Computed values

Crystal & Space group & Case & Functional & Remark & Result \\
\hline
orthorhombic TiPtNiAl$_3$ & Amm2 & - & SevenNet-l3i5 (machine-learned potential) & doubtful: it relaxed to a cell whose proportions differ from the given one's by over 8% & lowest zone-center optical phonon frequency (negative if imaginary) 103.5 cm⁻¹ \\
Ti4TeS3 & P-6m2 & - & PET-MAD-S 1.6 (machine-learned potential) & - & formation energy -1.35 eV per atom \\
hexagonal Ti$_4$HgPbC$_2$ & P$\bar{6}$m2 & (11$\bar{2}$0)-oriented surface, 7.8 Å film & r²SCAN & - & computed bandgap 0.00 eV \\
B-Ta2O5 & C2/c & N substituting for O (site 1 of 3), 10% N & r²SCAN & doubtful & highest spin magnetic moment among all atomic sites 0.544 Bohr magnetons \\